DFT results

## Si(100)-(2×1), with one H on each dimer atom, reaction MoOCl4 → MoOCl3* + Cl* (opening one of the surface's Si-Si bonds), 1.18 nm² cell
HSE06-D3(BJ)//r2SCAN+rVV10 results
remark: r2SCAN+rVV10 missed its lab check on barriers; a higher saddle may lie on the way; a spin crossing wasn't calculated; an electron probably moves on adsorption; an unconfirmed saddle; its electronic state is in doubt; the path was followed in a higher electronic state
activation barrier from the adsorbed state: 0.72 eV

## TiN(111), with a full layer of O in the places of the next N, and H on one O in three, carrying the product of Ru(chd)(CO)3 → Ru(chd)(CO)2* + CO, reaction Ru(chd)(CO)2* + H2 → Ru(chd)(CO)(H2)* + CO, 0.93 nm² cell
optB88-vdW//r2SCAN+rVV10 results
remark: not checked against measurements; the ligand could probably leave far faster unaided; the saddle may be that of another motion
activation barrier from the adsorbed state: 1.61 eV
transition-state energy relative to the separated reactants: 1.46 eV
largest local barrier along the path, from an on-path minimum: 1.55 eV

## Mo native oxide, modeled as a-MoO$_{3}$ with 4.1 OH/nm², reaction [C4H12NSi]* + Ru(tmm)(CO)3 → [C4H12NSi]Ru(tmm)(CO)2* + CO (Ru(tmm)(CO)3 = tricarbonyl(trimethylenemethane)ruthenium) at a full inhibitor layer of bis(dimethylamino)dimethylsilane (bound by SiMe2(NMe2)2 + H* → SiC4H12N* + C2H7N; 2.0 per nm²), less one molecule per cell,, 1.46 nm² cell
HSE06-D3(BJ)//r2SCAN+rVV10 results
remark: not checked against measurements; one patch of a glass that a learned potential made
ΔE, separated reactants → adsorbed products: 0.54 eV
reaction energy including product desorption, relative to the separated reactants: 0.75 eV

## amorphous Al$_{2}$O$_{3}$ film surface with an areal OH density of 7.2/nm², reaction [C6H6N]* + WOCl4 → Cl* + [C6H6N]WOCl3 at a full inhibitor layer of aniline (bound by aniline + OH* → C6H6N* + H2O; 4.5 per nm²), 1.11 nm² cell, gas at 10 Pa
transition-state theory on HSE06-D3(BJ)//r2SCAN+rVV10 results
remark: not checked against measurements; from a constrained structure, not a true saddle; its electronic state is in doubt; one patch of a glass that a learned potential made; the constraint may raise the top; the slab has a lower form; with estimated vibrations
Arrhenius activation energy for reaction from the adsorbed state (400 °C): 1.95 eV
log10(k/s⁻¹) from the adsorbed state at 400 °C: -1.8

## Mo(110) (clean surface), reaction [C4H9O3P]H* + MoF6 → [C4H9O3P]MoF5* + HF at a full inhibitor layer of butylphosphonic acid (bound by BuPO3H2 → PC4H10O3* + ½ H2; 5.9 per nm²), less one molecule per cell,, 1.54 nm² cell
rev-vdW-DF2//r2SCAN+rVV10 results
remark: not checked against measurements; the reference layer relaxed to a lower form
reaction energy including product desorption, relative to the separated reactants: -0.32 eV

## amorphous HfO$_{2}$ film surface with an areal OH density of 6.7/nm², reaction Ge2H6 → GeH2(GeH3)* + H*, 1.19 nm² cell, gas at 10 Pa
transition-state theory on ωB97M-V//r2SCAN+rVV10 results
remark: r2SCAN+rVV10 missed its lab check on sticking probabilities; one patch of a glass that a learned potential made; other bonds change too; with estimated vibrations
log10(k/s⁻¹) from the adsorbed state at 250 °C: -2.7

## bare Pt(111), reaction Hf(NMe2)4 → C8H23HfN4* + H* (by C-H scission; Hf(NMe2)4 = tetrakis(dimethylamido)hafnium) at a full inhibitor layer of pyridine (bound by pyridine → C5H4N* + ½ H2; 4.2 per nm²), less one molecule per cell,, 1.67 nm² cell, gas at 10 Pa
transition-state theory on rev-vdW-DF2//r2SCAN+rVV10 results
remark: not checked against measurements; assumes that the H is carried off; with estimated vibrations
log10 of the net rate per site in s⁻¹ at 150 °C, ignoring competing reactions: -9.1
log10 of the net rate per site in s⁻¹ at 250 °C, ignoring competing reactions: -8.6
log10 of the net rate per site in s⁻¹ at 350 °C, ignoring competing reactions: -8.1

## Ru(0001) (clean surface), reaction [C6H5O]* + Hf(NMe2)4 → NMe2* + [C6H5O]Hf(NMe2)3* (Hf(NMe2)4 = tetrakis(dimethylamido)hafnium) at a full inhibitor layer of phenol (bound by phenol → C6H5O* + ½ H2; 2.5 per nm²), 1.57 nm² cell
rev-vdW-DF2//r2SCAN+rVV10 results
remark: not checked against measurements; an unconfirmed saddle
transition-state energy relative to the separated reactants: 0.89 eV
activation barrier from the adsorbed state: 1.64 eV

## Rh(111) (clean surface), reaction [C5H14NSi]* + HfCl4 → Cl* + [C5H14NSi]HfCl3* at a full inhibitor layer of (dimethylamino)trimethylsilane (bound by SiMe3(NMe2) → SiC5H14N* + ½ H2; 2.0 per nm²), 0.99 nm² cell
r2SCAN+rVV10 results
remark: r2SCAN+rVV10's magnetism here may be an artefact
reacting Hf-N distance at the transition state: 2.18 Å
reacting Hf-Cl distance at the transition state: 3.66 Å
reacting Cl-Rh distance at the transition state: 4.30 Å

## clean distorted cubic-phase TaN(100), reaction MoCl5 → MoCl4* + Cl* at a full inhibitor layer of bis(dimethylamino)dimethylsilane (bound by SiMe2(NMe2)2 → SiC4H12N* + C2H6N*; 1.3 per nm²), 1.54 nm² cell
optB88-vdW//r2SCAN+rVV10 results
remark: not checked against measurements; its electronic state is in doubt; the ideal slab's distortion is peculiar to this cell
transition-state energy relative to the separated reactants: -4.25 eV
activation barrier from the adsorbed state: 1.19 eV
ΔE$_{TS}$ = E$_{TS}$(with inhibitor) − E$_{TS}$(without inhibitor), best site on each surface: 2.49 eV
ΔE, separated reactants → adsorbed products: -4.97 eV

## W(110) (clean surface), reaction WOCl4 → WOCl3* + Cl* at a full inhibitor layer of aniline (bound by aniline → C6H6N* + ½ H2; 2.7 per nm²), less one molecule per cell,, 1.48 nm² cell
rev-vdW-DF2//r2SCAN+rVV10 results
remark: not checked against measurements
ΔE, separated reactants → adsorbed products: -4.61 eV

## a-WO$_{3}$ with 4.1 OH/nm² (W native oxide model), reaction C5H13O3Si* + H2 → C5H14O3Si + H* at a full inhibitor layer of trimethoxy(propyl)silane (bound by Si(nPr)(OMe)3 + H* → SiC5H13O2* + CH4O; 2.0 per nm²), 1.46 nm² cell, gas at 10 Pa
transition-state theory on rev-vdW-DF2//r2SCAN+rVV10 results
remark: r2SCAN+rVV10 missed its lab check on layers' densities and losses; one patch of a glass that a learned potential made; the adsorbed and transition states count from slightly different forms of the surface; the reference surface relaxed to a lower form
log10 of the net rate per site in s⁻¹ at 150 °C, ignoring competing reactions: -21.8
log10 of the net rate per site in s⁻¹ at 250 °C, ignoring competing reactions: -17.1
log10 of the net rate per site in s⁻¹ at 350 °C, ignoring competing reactions: -14.0
log10 of the net rate per site in s⁻¹ at 450 °C, ignoring competing reactions: -11.7